DFT results

At the optB88-vdW//rev-vdW-DF2 level, Al(C2H5)2I adsorbed on an aluminum-terminated γ-TiAl(110) slab (remark: the same calculation in rev-vdW-DF2 missed its lab check on binding energies; some starts fell apart, so it may be short-lived) shows an adsorption free energy in the harmonic approximation at 200 °C and 10 Pa of -0.07 eV and an adsorption free energy in the harmonic approximation at 300 °C and 10 Pa of 0.21 eV.